compound	symmetry	case	functional	remark	result
HfNb2 intermetallic	No. 164	(11-20) slab, 4.7 Å film	r2SCAN+rVV10	doubtful	electronic density of states near the Fermi level (within about 0.2 eV) 1.271 states/eV per atom
TaGe2Sb(11-20) slab	No. 160	5.5 Å film	GGA-PBE	-	electronic density of states near the Fermi level (within about 0.2 eV) 0.588 states/eV per atom
PtNiZn2 intermetallic	No. 47	(1 1 0) slab, 10.7 Å film	optB88-vdW	-	electronic density of states near the Fermi level (within about 0.2 eV) 0.370 states/eV per atom
L10 NiCu(1 1 0) slab	-	14.2 Å film	GGA-PBE	doubtful	electronic density of states near the Fermi level (within about 0.2 eV) 1.333 states/eV per atom
TaW	-	(100) film, about 11 Å thick, with Ti for the outermost Ta	DFT-LDA	-	electronic density of states near the Fermi level (within about 0.2 eV) 1.087 states/eV per atom
TaNb3N4 (tantalum niobium nitride)	No. 44	-	r²SCAN	-	electronic density of states near the Fermi level (within about 0.2 eV) 0.066 states/eV per atom
TaNb2N3 (tantalum niobium nitride)	No. 38	(0 1 0) slab, 5.9 Å film	rev-vdW-DF2	-	electronic density of states near the Fermi level (within about 0.2 eV) 0.613 states/eV per atom
LiAlSi	P4/nmm	(001) surface, 19.9 Å film	RPBE+D3	-	electronic density of states near the Fermi level (within about 0.2 eV) 0.168 states/eV per atom
CoPd intermetallic	No. 166	(10-10) slab, 3.8 Å film	GGA-PBEsol	-	electronic density of states near the Fermi level (within about 0.2 eV) 1.421 states/eV per atom; spin polarisation near the Fermi level -78.45 %; maximum site-projected spin moment 2.111 μ_B
YPt2Si2	P4/nmm	-	GGA-PBE	-	electronic density of states near the Fermi level (within about 0.2 eV) 0.489 states/eV per atom
BaFe2S3 (barium iron sulfide)	No. 63	(1 1 0) slab, 6.8 Å film	GGA-PBE	doubtful	electronic density of states near the Fermi level (within about 0.2 eV) 0.811 states/eV per atom
TaRu2Al intermetallic	No. 123	(1 1 0) slab, 4.4 Å film	GGA-PBEsol	-	electronic density of states near the Fermi level (within about 0.2 eV) 0.929 states/eV per atom
PtNiSi2 (platinum nickel silicide)	No. 26	(1 1 0) slab, 8.8 Å film	GGA-PBE	-	electronic density of states near the Fermi level (within about 0.2 eV) 0.365 states/eV per atom
C49 ZrSi2(0 0 1) slab	-	5.5 Å film	r²SCAN	doubtful	electronic density of states near the Fermi level (within about 0.2 eV) 0.437 states/eV per atom
CuGa2SiN4(11-20) slab	No. 187	4.8 Å film	GGA-PBE	-	electronic density of states near the Fermi level (within about 0.2 eV) 0.366 states/eV per atom
In(0001) slab	No. 194	8.1 Å film	PBEsol+SOC	-	electronic density of states near the Fermi level (within about 0.2 eV) 0.506 states/eV per atom
PdSeS(0 0 1) slab	No. 14	11.6 Å film	GGA-PBE	-	electronic density of states near the Fermi level (within about 0.2 eV) 0.280 states/eV per atom
TlInBi2	Pmma	(100) surface, 7.2 Å film	r²SCAN	doubtful	electronic density of states near the Fermi level (within about 0.2 eV) 0.556 states/eV per atom
Ru2NiAl3 intermetallic	No. 65	-	GGA-PBEsol	doubtful	electronic density of states near the Fermi level (within about 0.2 eV) 0.264 states/eV per atom
HfIn	Pnma	(010) surface, 4.1 Å film	GGA-PBE	-	electronic density of states near the Fermi level (within about 0.2 eV) 0.883 states/eV per atom
GaSe	P63/mmc	(10-10) surface, 16.3 Å film	WC	-	electronic density of states near the Fermi level (within about 0.2 eV) 0.298 states/eV per atom
CaAgGaSb2 (calcium silver gallium antimonide)	No. 156	-	GGA-PBEsol	-	electronic density of states near the Fermi level (within about 0.2 eV) 0.285 states/eV per atom
MgPb2 intermetallic	No. 187	(11-20) slab, 6.9 Å film	GGA-PBEsol	-	electronic density of states near the Fermi level (within about 0.2 eV) 0.417 states/eV per atom
ZrTa2	I4/mmm	(100) surface, 8.4 Å film	GGA-PBEsol	-	electronic density of states near the Fermi level (within about 0.2 eV) 1.356 states/eV per atom